Task: estimate the r2SCAN result for wurtzite AlN with 33.3% Sc on the cation sublattice ((0001) film, εxx = εyy = -2%, single SQS cell (Al₃₂Sc₁₆N₄₈)) (remark: the same calculation in r2SCAN+rVV10 missed its lab check).
Answer: thickness-extensional coupling factor squared, k_t² 9.7 %

Task: estimate the HSE06 result for wurtzite AlN with 4.17% Yb on the cation sublattice (unstressed, disorder represented by a single Al₄₆Yb₂N₄₈ quasirandom cell) (remark: the same calculation in r2SCAN+rVV10 missed its lab check).
Answer: thickness-extensional coupling factor squared, k_t² 8.0 %

Q: What does r²SCAN+rVV10 give for wurtzite AlN with 12.5% Ca and 12.5% Ge on the cation sublattice (unstressed, disorder represented by a single Al₃₆Ca₆Ge₆N₄₈ quasirandom cell) (remark: this method missed its lab check)?
A: The thickness-extensional coupling factor squared, k_t² is 6.2 %.

Task: estimate the r²SCAN+rVV10 result for wurtzite AlN with Ca on 4.17% of the cation sites and Si on 4.17% of the cation sites (stress-free, one quasi-random Al44Ca2Si2N48 cell) (remark: this method missed its lab check).
Answer: thickness-extensional coupling factor squared, k_t² 6.8 %

Task: estimate the r2SCAN result for wz-Al₀.₇₅Sc₀.₂₅N with Hf and compensating vacancies on 6.25% and 2.08% of the cation lattice sites, respectively ((0001) film, εxx = εyy = +1%, single SQS cell (Al₃₂Sc₁₂Hf₃N₄₈)) (remark: the same calculation in r2SCAN+rVV10 missed its lab check).
Answer: thickness-extensional coupling factor squared, k_t² 23.0 %

Q: What does r2SCAN give for wurtzite GaN with 8.33% Li and 8.33% Ta on the cation sublattice (unstressed, disorder represented by a single Ga₄₀Li₄Ta₄N₄₈ quasirandom cell) (remark: not checked against measurements)?
A: The thickness-extensional coupling factor squared, k_t² is 1.5 %.

Q: What does r²SCAN+rVV10 give for wurtzite AlN with 16.7% Ca and 16.7% Si on the cation sublattice ((0001) film, εxx = εyy = -3%, single SQS cell (Al₃₂Ca₈Si₈N₄₈)) (remark: this method missed its lab check; functionals disagree widely)?
A: The thickness-extensional coupling factor squared, k_t² is 0.7 %.

Q: What does r2SCAN give for wurtzite GaN with 4.17% B on the cation sublattice ((0001) film, εxx = εyy = -3%, single SQS cell (Ga₄₆B₂N₄₈)) (remark: not checked against measurements)?
A: The thickness-extensional coupling factor squared, k_t² is 0.2 %.

Q: What does r2SCAN give for wurtzite AlN with 25% Sc on the cation sublattice ((0001) film, εxx = εyy = 0%, single SQS cell (Al₃₆Sc₁₂N₄₈)) (remark: the same calculation in r2SCAN+rVV10 missed its lab check)?
A: The thickness-extensional coupling factor squared, k_t² is 15.1 %.

Q: What does r2SCAN give for wurtzite Al₀.₆₇Sc₀.₃₃N with Mg on 4.17% of the cation sites and O on 4.17% of the anion sites (unstressed, disorder represented by a single Al₃₀Sc₁₆Mg₂N₄₆O₂ quasirandom cell) (remark: the same calculation in r2SCAN+rVV10 missed its lab check)?
A: The thickness-extensional coupling factor squared, k_t² is 24.6 %.

Q: What does LDA give for wurtzite ZnO with 16.7% Na and 16.7% Ga on the cation sublattice (unstressed, disorder represented by a single Zn₃₂Na₈Ga₈O₄₈ quasirandom cell) (remark: not checked against measurements; the gap is narrow, which makes responses unsure)?
A: The thickness-extensional coupling factor squared, k_t² is 8.5 %.

Q: What does r2SCAN give for wurtzite GaN with 4.17% Mg and 4.17% Sn on the cation sublattice (unstressed, disorder represented by a single Ga₄₄Mg₂Sn₂N₄₈ quasirandom cell) (remark: not checked against measurements)?
A: The thickness-extensional coupling factor squared, k_t² is 1.7 %.

Task: estimate the r2SCAN result for wurtzite ZnO with 25% Cd on the cation sublattice ((0001) film, εxx = εyy = +2%, single SQS cell (Zn₃₆Cd₁₂O₄₈)) (remark: not checked against measurements).
Answer: thickness-extensional coupling factor squared, k_t² 16.8 %

Task: estimate the r²SCAN+rVV10 result for wurtzite ZnO with 50% Mg on the cation sublattice ((0001) film, εxx = εyy = +1%, single SQS cell (Zn₂₄Mg₂₄O₄₈)) (remark: not checked against measurements).
Answer: thickness-extensional coupling factor squared, k_t² 21.9 %

Q: What does HSE06 give for wurtzite ZnO with 8.33% Li and 8.33% In on the cation sublattice (unstressed, disorder represented by a single Zn₄₀Li₄In₄O₄₈ quasirandom cell) (remark: not checked against measurements)?
A: The thickness-extensional coupling factor squared, k_t² is 7.8 %.

Task: estimate the PBEsol result for wurtzite AlN with 33.3% Lu on the cation sublattice ((0001) film, εxx = εyy = +3%, single SQS cell (Al₃₂Lu₁₆N₄₈)) (remark: the same calculation in r2SCAN+rVV10 missed its lab check).
Answer: thickness-extensional coupling factor squared, k_t² 30.9 %

Task: estimate the HSE06 result for w-AlN with 16.7% Sc on the cation sublattice, ordered as complete columns parallel to c (Al₄₀Sc₈N₄₈ supercell, cell shape and volume relaxed to zero stress) (remark: the same calculation in r2SCAN+rVV10 missed its lab check).
Answer: thickness-extensional coupling factor squared, k_t² 12.5 %

Task: estimate the LDA result for wurtzite Al₀.₇₅Sc₀.₂₅N with 8.33% Zn and 8.33% Zr on the cation sublattice (unstressed, disorder represented by a single Al₂₈Sc₁₂Zr₄Zn₄N₄₈ quasirandom cell) (remark: the same calculation in r2SCAN+rVV10 missed its lab check).
Answer: thickness-extensional coupling factor squared, k_t² 26.3 %

Q: What does LDA give for wurtzite AlN with Sc on 16.7% of the cation sites (stress-free, one quasi-random Al40Sc8N48 cell) (remark: the same calculation in r2SCAN+rVV10 missed its lab check)?
A: The thickness-extensional coupling factor squared, k_t² is 14.9 %.

Task: estimate the r2SCAN result for wurtzite AlN with 8.33% La on the cation sublattice ((0001) film, εxx = εyy = 0%, single SQS cell (Al₄₄La₄N₄₈)) (remark: the same calculation in r2SCAN+rVV10 missed its lab check).
Answer: thickness-extensional coupling factor squared, k_t² 5.9 %

Task: estimate the r2SCAN result for wurtzite AlN with 4.17% B on the cation sublattice (unstressed, disorder represented by a single Al₄₆B₂N₄₈ quasirandom cell) (remark: the same calculation in r2SCAN+rVV10 missed its lab check).
Answer: thickness-extensional coupling factor squared, k_t² 5.9 %

Task: estimate the LDA result for wurtzite AlN with 27.1% Sc on the cation sublattice ((0001) film, εxx = εyy = +1%, single SQS cell (Al₃₅Sc₁₃N₄₈)) (remark: the same calculation in r2SCAN+rVV10 missed its lab check).
Answer: thickness-extensional coupling factor squared, k_t² 26.5 %

Task: estimate the LDA result for wurtzite GaN with Mg on 12.5% of the cation sites and Ti on 12.5% of the cation sites (stress-free, one quasi-random Ga36Mg6Ti6N48 cell) (remark: not checked against measurements).
Answer: thickness-extensional coupling factor squared, k_t² 3.9 %

Task: estimate the r²SCAN+rVV10 result for wurtzite ZnO with 41.7% Ca on the cation sublattice (unstressed, disorder represented by a single Zn₂₈Ca₂₀O₄₈ quasirandom cell) (remark: not checked against measurements).
Answer: thickness-extensional coupling factor squared, k_t² 33.9 %